DFT results

Within r2SCAN, aluminium arsenide in F-43m ((001)[100] shear loading, all other σij = 0) is found to have a bond distance r_Al–As (bond with the largest elongation, shear strain 0%) of 2.457 Å, a bond distance r_Al–As (bond with the largest elongation, shear strain 1.4%) of 2.463 Å, a bond distance r_Al–As (bond with the largest elongation, shear strain 3.5%) of 2.470 Å, a bond distance r_Al–As (bond with the largest elongation, shear strain 7%) of 2.485 Å, a bond distance r_Al–As (bond with the largest elongation, shear strain 10.5%) of 2.501 Å and a bond distance r_Al–As (bond with the largest elongation, shear strain 14%) of 2.518 Å.